BaCr2P2 [I4/mmm] by DFT-PBE -> density 5.19 g/cm³, energy above competing phases -16 meV/atom, cohesive energy 4.11 eV/atom, states at Fermi level 0.67 per eV per atom
Cs2O2Pt [Immm], NSP calculation by DFT (r2SCAN) -> density 7.97 g/cm³, cohesive energy 3.63 eV/atom
Ag2RuSbO6 [C2] by DFT (r2SCAN) -> density 6.51 g/cm³, cohesive energy 4.12 eV/atom
Li2NiTeO6 [Fdd2] by r2SCAN+U -> density 4.79 g/cm³, energy above competing phases 72 meV/atom
CsLa2CuSe6 [C2/c] by r2SCAN+rVV10 -> density 5.33 g/cm³, energy above competing phases 17 meV/atom, cohesive energy 4.46 eV/atom
(H3O)I·H2O [Pmc21] by r2SCAN+rVV10 -> density 2.73 g/cm³, cohesive energy 3.20 eV/atom
La2O11Ti4 [C2/m] by r2SCAN+U -> density 5.08 g/cm³, energy above competing phases 39 meV/atom
Ca3La2Tl3 [P63/mcm] by DFT-PBE -> density 6.13 g/cm³, energy above competing phases 20 meV/atom, cohesive energy 2.88 eV/atom, states at Fermi level 1.19 per eV per atom
CoCs3CuO5 [P-1] by DFT (r2SCAN) -> density 4.54 g/cm³, energy above competing phases 55 meV/atom, cohesive energy 3.77 eV/atom
K3NaS2 [P42/mcm] by r2SCAN+rVV10 -> density 1.85 g/cm³, cohesive energy 2.92 eV/atom
Bi3I2NaO10 [P1] by DFT-PBE -> density 6.24 g/cm³, energy above competing phases 28 meV/atom, cohesive energy 3.55 eV/atom
F6KV2 [Ima2] by r2SCAN+rVV10 -> density 3.04 g/cm³, energy above competing phases -4 meV/atom, cohesive energy 5.01 eV/atom, states at Fermi level 0.20 per eV per atom